Calculated properties

Within DFT-PBEsol, V6Ni16Si7 (Fm-3m) (remark: the magnetic order is undecided) is found to have a highest magnetic moment on any atom of 0.59 μB, a saturation magnetization of 0.00 T, a magnitude of the spin polarization at the Fermi level of 0.0 % and an energetic preference for ferromagnetism over the lowest-lying alternative ordering of -4 meV per magnetic atom. Within r2SCAN+U, Mn$_9$O$_8$F$_2$ (Amm2) is found to have a highest magnetic moment on any atom of 4.08 μB, a saturation magnetization of 0.23 T and an energetic preference for ferromagnetism over the lowest-lying alternative ordering of -118 meV per magnetic atom. Sr$_3$Mo$_4$O$_{13}$ (I4/mmm) was studied in DFT-r2SCAN, where its highest magnetic moment on any atom equals 0.37 μB, its saturation magnetization equals 0.00 T, its magnitude of the spin polarization at the Fermi level equals 0.0 % and its energetic preference for ferromagnetism over the lowest-lying alternative ordering equals -18 meV per magnetic atom. Ba2TiVO6 (I4mm) was studied in r2SCAN+U, where its highest magnetic moment on any atom equals 0.73 μB, its saturation magnetization equals 0.00 T and its energetic preference for ferromagnetism over the lowest-lying alternative ordering equals -16 meV per magnetic atom.